DFT results

| compound | symmetry | method | calculated band-gap energy [eV] |
|---|---|---|---|
| LuSbSe3 | Pnma, No. 62 | HSE | 1.48 |